DFT results

Crystal & Symmetry & Theory & Result \\
\hline
LuCuO3 & R-3c & LDA+U & volume per atom 9.9 Å^3/atom \\
Ti$_2$GaSi$_3$ & Amm2, orthorhombic & r²SCAN & unit-cell parameter a 3.588 Å; lattice parameter b 3.582 Å; c 13.61 Å; ρ$_{calc}$ 4.741 g/cm^3; average distance from each atom to its closest neighbor 2.511 Å; smallest interatomic separation 2.408 Å \\